Calculated properties

At the DFT-HSE06 level, C on the O site (C$_{O}$) in c-In$_{2}$O$_{3}$ (charge +3, spin 1/2, about C1 symmetry, nucleus: O with 4 In at 2.16 to 2.24 Å, 3.35 Å from the atom with the most spin) (remark: this charge is never the stable one) shows an isotropic ¹⁷O hyperfine coupling a of -52.8 MHz, an axial ¹⁷O hyperfine coupling b (A∥ = a + 2b) of -8.09 MHz, a quadrupole coupling eQVzz/h of ¹⁷O of 1.58 MHz, a field-gradient asymmetry η of 0.32, a net spin on the atom (in its Voronoi cell) of 0.061 electrons and a net s spin on the atom (in its PAW sphere) of 0.006 electrons.
According to DFT-r2SCAN, a Hf–Si defect pair (Hf$_{Si}$–Si$_{N}$) in beta-Si$_{3}$N$_{4}$ (#176) (in its lowest form at each charge) (remark: the pair may not be bound; not checked against measurements) has a lowest principal value of the elastic dipole (positive if it expands the crystal) (charge -1, Fermi level at the valence band top) of 13.4 eV, a middle principal value of the elastic dipole (positive if it expands the crystal) (charge -1, Fermi level at the valence band top) of 19.7 eV and a highest principal value of the elastic dipole (positive if it expands the crystal) (charge -1, Fermi level at the valence band top) of 35.7 eV.
At the DFT-PBEsol level, the band of the O-H stretch of hydrogen-bonded OH bonded to two Hf (one mode per cell) at the reacting site before the step O-H* + O-MoO2Cl* → (O)2MoO2* + HCl (earlier: MoO2Cl2 binds at O-H and loses Cl as HCl) on hydroxylated m-HfO$_{2}$(001) surface at a bridging OH coverage of 7.6 nm⁻² (1.1 nm² cell) (remark: not checked against measurements) shows an infrared intensity (per cell, field normal to the surface) of 2.4 km/mol.
At the DFT-r2SCAN level, a Cl–Sc defect pair (Cl$_{C}$–Sc$_{Si}$) in 4H-SiC (4H polytype, charge +2, on the C site with 4 Si at 1.89 Å and the Si site with 4 C at 1.88 to 1.89 Å, atom: C with 3 Si at 1.82 to 1.86 Å and 1 Sc at 2.06 Å, 2.1 Å from the defect) shows a Bader charge of C (ground state) of -2.60 e and a change in the Bader charge of C (from the perfect crystal) of 0.13 e.
According to transition-state theory on HSE06-D3(BJ)//r²SCAN+rVV10, the reaction O-InMe2* + H2O2 → O-InMe(OMe)* + H2O (oxidant's insertion; following O-H* + InMe3 → O-InMe2* + CH4; the grafted In is bonded to one O and one OH of the surface) on OH-terminated α-cristobalite SiO$_{2}$(101) with 4.9 OH nm⁻² as single silanols (1.63 nm² cell) (remark: not checked against measurements; a higher saddle may lie on the way; other bonds change too) has a log10 of the rate constant of crossing the barrier in s⁻¹ (from the adsorbed state, 300 °C) of 1.3 and a log10 of the rate constant of crossing the barrier in s⁻¹ (from the adsorbed state, 400 °C) of 3.2.
According to rev-vdW-DF2, an ordered monolayer of the phosphonic acid C8H19O3P (R-PO(OH)2 → RPO3H* + ½ H2, R = octyl) on bare Nb(110) substrate (3.72 molecules per nm², 2 per cell) has a number of gauche bonds in the tails of 0 per cell, a mean number of bonds to the surface of 3 per molecule and a mean bond length from the molecule's O to the surface's Nb of 2.26 Å.
At the LAK on r²SCAN geometries level, an H atom (neighbours Zn at 1.64 Å (which has 3 O), In at 2.13 Å (6 O); nearest O at 2.60 and 2.65 Å) at an O vacancy with one H 2.3 Å away (charge 0; as H on metal; the missing O was bonded to 1 In and 3 Zn; the metals nearest to the vacant site are Zn at 1.7 Å, Zn at 1.8 Å, Zn at 1.8 Å, In at 2.3 Å and Ga at 3.6 Å) in amorphous 1:1:4 indium-gallium-zinc oxide (remark: not checked against measurements; a learned potential made the glass; it may ionize in a larger cell; this form is never the stable one in HSE06) shows an isotropic ¹H hyperfine coupling of 135 MHz, a principal ¹H hyperfine value (smallest in size) of 132 MHz, a principal ¹H hyperfine value (middle in size) of 134 MHz and a principal ¹H hyperfine value (largest in size) of 138 MHz.
According to r²SCAN+rVV10//rev-vdW-DF2, the reaction of adsorbed ZrCl4 with adsorbed AlCl3 to adsorbed AlCl4 and adsorbed ZrCl3 on Al-terminated D0₂₃-ZrAl3(110) (remark: the same calculation in rev-vdW-DF2 missed its lab check; a much lower path may exist; further bonds break past the saddle) has an activation barrier from the separately adsorbed reactants of 2.05 eV.
According to HISS, near-interface Ti_Si in SiO$_{2}$/4H-SiC (polar faces) (1.3 Å into the 4H-SiC from interface 2, the C face, (000-1), of 4H-SiC against SiO2, at a site bonded to 4 C) (remark: one site in one model) has a transition level above valence band of 4H-SiC (+1/0) of 0.32 eV.
At the DFT-r2SCAN level, K on Al's site in MgAl2O4 spinel (Fd-3m) shows a unpaired electrons (charge -1) of 1 and a unpaired electrons (charge -2) of 0.0.
According to ωB97M-V/SMD//B3LYP-D4 with 12 explicit outer waters and a learned potential's vibrations, the aqueous conversion of [Mn(C2H4NO2)2(H2O)2] (octahedral, sextet, ligand bound by 2 amine N and 2 carboxyl O) to [Mn(C2H4NO2)2(H2O)3] (octahedral, sextet, ligand bound by 1 amine N and 2 carboxyl O) (balanced by liquid water; ligand, in any protonation state: glycinate) (remark: not checked against measurements; unsure by about 10 kJ/mol) has a standard Gibbs energy change at 25 °C of 5.0 kJ/mol.
At the LC-ωPBE-D3(BJ)/SMD//B3LYP-D4 level, OH⁻-induced Si–Si cleavage of Si(OH)$_{3}$-Si(SiH$_{3}$)$_{3}$ in water (cluster model for Si) (3 further explicit waters, etchant at 1 mol/L, associative path) (remark: this method missed its lab check) shows a Gibbs energy barrier at 25 °C (largest rise from the reactants or any minimum reached first) of 56.4 kJ/mol and a log10 of the Eyring rate per bond in s⁻¹ (25 °C, 1 mol/L of etchant) of 2.9.
At the DFT-HSE06 level, V_Ga near the interface of SiO$_{2}$ on the polar faces of Al$_{0.25}$Ga$_{0.75}$N (1.2 Å into the Al0.25Ga0.75N from interface 2, the N face, (000-1), of Al0.25Ga0.75N against SiO2, at a site bonded to 4 N) (remark: one site in one model; the defect moves or rebonds away from this site; includes a wider rearrangement of the stack; not converged with the cell's size; this method missed its lab check; includes rebonding) shows a mass-weighted displacement ΔQ between the charge states (+1/-2) of 23.6 amu^½ Å.
According to HISS + transition-state theory with a kT/h prefactor, an O-vacancy defect near the Hf$_{0.5}$Zr$_{0.5}$O$_{2}$(100) (orthorhombic)/SiO$_{2}$ (amorphous) interface (1.8 Å into the orthorhombic Hf0.5Zr0.5O2 from interface 1, total charge +2, reaction: H in the O vacancy + H on a nearby anion → the vacancy + H2) (remark: one path at one site in one model; may include a change elsewhere in the stack; the reactants have a lower arrangement; not checked against measurements) has a log10 of the zero-point-corrected forward rate per second (at 125 °C) of 9.2 and a log10 of the zero-point-corrected forward rate per second (at 400 °C) of 11.0.
At the DD-RSH-CAM level, the Pt interstitial (Pt$_{i}$) in rhombohedral InSe (remark: a lower state may be missing; this method missed its lab check) shows a highest stable charge of 1 e and a lowest stable charge of 0.00 e.
According to optB88-vdW on rev-vdW-DF2 geometries, an ordered monolayer of the thiol C18H38S (R-SH → RS* + ½ H2, R = octadecyl) on bare θ-TaN(0001), ending in Ta (4.48 molecules per nm², 1 per cell) (remark: this kind of calculation missed its lab check; such changes were mostly too negative; noisy by about 0.05 eV) has a change in work function on coating of -1.95 eV.
At the ωB97X-D3(BJ) level, the reaction of MoO$_{2}$(CH$_{3}$O)Cl with CH$_{3}$OH to form MoO$_{2}$(CH$_{3}$O)$_{2}$ and HCl in the gas phase shows a reaction entropy at 298 K and 1 bar of -21.7 J/(mol K) and a zero-point contribution to the reaction enthalpy of -10.6 kJ/mol.
At the rev-vdW-DF2 level, an ordered monolayer of the phosphonic acid C11H26NO3P (R-PO(OH)2 → RPO3H* + H*, R = 11-aminoundecyl, H* on a surface anion) on clean monoclinic WO$_{3}$(001) (3.69 molecules per nm², 2 per cell) (remark: protons moved, so the layer isn't quite the equation's product) shows a number of gauche bonds in the tails of 0 per cell, a mean number of bonds to the surface of 1 per molecule and a mean bond length from the molecule's O to the surface's W of 2.21 Å.
At the ωB97M-V/C-PCM//B3LYP-D4 level, Ge-H scission by OH⁻ (aq., Ge(GeH$_{3}$)(SiH$_{3}$)$_{2}$-H cluster for SiGe) (3 further explicit waters, etchant at 1 mol/L, direct path with no adduct) (remark: this method missed its lab check; ωB97M-V's barriers for Ge and SiGe are far above those from measured etch rates) shows a Gibbs energy barrier at 25 °C (largest rise from the reactants or any minimum reached first) of 142.1 kJ/mol and a log10 of the Eyring rate per bond in s⁻¹ (25 °C, 1 mol/L of etchant) of -12.1.
At the HISS level, an O vacancy with added NH near the interface of amorphous SiO$_{2}$ on amorphous InGaZnO$_{4}$ (3.3 Å into the amorphous InGaZnO4 from interface 1) (remark: one site in one model; the passivant doesn't stay bonded at the defect; includes a wider rearrangement of the stack; an unsure charge correction; its depth differs with its charge; the same calculation in HSE06 missed its lab check) shows a transition level above valence band of amorphous InGaZnO4 (+6/+4) of 1.74 eV and a transition level above valence band of amorphous InGaZnO4 (+4/+2) of 2.13 eV.
According to DFT-r2SCAN, Si3Ge (P-4m2) with Te on 0.694% of the Si sites (2.5×10²⁰ cm⁻³) (ordered alloy, periodic array of neutral dopants, site beside 2 Si and 2 Ge, at the undoped r2SCAN lattice, a competing form, moved to the site beside 4 Si, site symmetry -42m) (remark: not checked against measurements) has an energy relative to the preferred form with site symmetry mm2 of 0.22 eV, a mean nearest-neighbor distance of Te of 2.655 Å and a displacement of Te from the lattice site of 0.00 Å.
At the HSE06 on r²SCAN geometries level, an O atom (bonded to 1 In and 2 Ga; 2.96 Å from the defect) at an O vacancy (charge +2; the missing O was bonded to 1 In and 2 Ga; nearest metals Ga at 2.0 Å, Ga at 2.1 Å, In at 2.2 Å, Ga at 3.3 Å and Ga at 3.5 Å) in amorphous In-Ga oxide (In:Ga = 1:2) (remark: such values missed their lab check; a learned potential made the glass) shows a quadrupole coupling C_Q of ¹⁷O of 5.53 MHz.
At the r²SCAN+rVV10 with HSE06 band edges level, N on the As site (N$_{As}$) in ordered AlSb$_{0.5}$As$_{0.5}$ (#115) (an ordered alloy) shows an only stable charge of 0.00 e.
At the transition-state theory on r²SCAN+rVV10 with PBEsol's prefactor level, one Co adatom at the triangular-microfaceted B step of the Pd(111) surface (remark: this method missed its lab check on barriers; the adatom is metastable, as it's lower once it enters or rearranges the surface; the slab's magnetism may be an artefact; the prefactor is assumed, and may be tenfold off; only a scale, as the barrier is under 3 kT) shows a rate per path of descending the step by exchange (400 °C) of 1.7e+11 s⁻¹.
At the LAK on r²SCAN geometries level, a Zn atom (bonded to 4 O; 2.99 Å from the defect) at interstitial H (charge -1; as H on metal; nearest metals Zn at 1.7 Å, Zn at 1.8 Å, Zn at 2.4 Å, Zn at 3.0 Å and Zn at 3.3 Å) in a-InZnO (In:Zn = 1:3) (remark: such values missed their lab check; a learned potential made the glass; it may ionize in a larger cell; usually not the lowest form at this charge) shows a quadrupole coupling C_Q of ⁶⁷Zn of -23.3 MHz.
According to LAK on r²SCAN geometries, an O atom (bonded to 3 In and 1 Zn; 3.72 Å from the defect) at an O vacancy with one H 2.8 Å away (charge -1; as H on metal; the missing O was bonded to 3 In; the metals nearest to the vacant site are In at 1.5 Å, In at 1.9 Å, In at 2.3 Å, In at 2.8 Å and In at 3.4 Å) in a-InZnO (In:Zn = 5:1) (remark: such values missed their lab check; a learned potential made the glass; metals trap two of the electrons, and in HSE06 such forms are almost never as stable as charge +1) has a quadrupole coupling C_Q of ¹⁷O of -2.07 MHz.
According to ωB97X-D3(BJ), gas-phase [Co(tmeda)Cl$_{2}$] + Cl ⟶ [Co(CH$_{3}$N(CH$_{3}$)CH$_{2}$CHN(CH$_{3}$)CH$_{3}$)Cl$_{2}$] + HCl (tmeda: tetramethylethylenediamine) has a C-H distance (reacting bond in the first reactant) of 1.11 Å, a C-H Mayer bond order (reacting bond in the first reactant) of 0.93, a Hirshfeld charge on the Co in the first reactant of 0.26 e and a Hirshfeld charge on the C at the reaction site in the first reactant of -0.02 e.
At the ωB97M-V/SMD//B3LYP-D4 level, the first transition state in the aqueous cleavage of the Ti-N bond of Ti(NH2)3-NHTi(NH2)3 (a cluster model of a nitrogen-rich nitride of Ti) by HF (3 further explicit waters, etchant at 1 mol/L, a path on which the metal first binds the new group; at this point: Ti-F forms) shows a Ti-F Wiberg bond order (forming bond) of 0.07.
According to DFT-HSE06, Tc on the Zr site (Tc$_{Zr}$) in monoclinic ZrO$_{2}$ (net spin 2 μB at charge -1 and 1 μB at charge -2) (remark: the spin is unsure; the host also self-traps holes; such energies were too low in their lab check) has a vertical emission energy if radiative (hole capture at charge -2) of 3.93 eV.
According to B2GP-PLYP-D3(BJ)//ωB97X-D3(BJ), the gas-phase dissociative ionization e⁻ + Pd(OH)(Me-amd) → Pd(OH) + Me-amd⁺ (rearranged) + 2 e⁻ (Me-amd: N,N'-dimethylacetamidinato) (remark: not checked against measurements) has a thermochemical threshold energy at 0 K of 11.12 eV.
According to PW6B95-D3(BJ)//ωB97X-D3(BJ), the protolytic ligand substitution of Al(C$_{2}$H$_{5}$)$_{3}$(g) with CH$_{3}$C(O)OH(g) that produces Al(CH$_{3}$C(O)O)(C$_{2}$H$_{5}$)$_{2}$(g) and releases C$_{2}$H$_{6}$(g) (remark: the same calculation in ωB97M-V missed its lab check on activation energies) has an activation enthalpy at 298 K (from separated reactants, singlet path) of -89.6 kJ/mol.
At the RPBE level, one Cr adatom at the triangular-microfaceted B step of the Ru(0001) surface (remark: the same calculation in r2SCAN+rVV10 missed its lab check on barriers; functionals disagree on its spin) shows a hopping barrier along the step's foot of 0.194 eV and a barrier for descending the step by a hop, from its upper edge of 0.479 eV.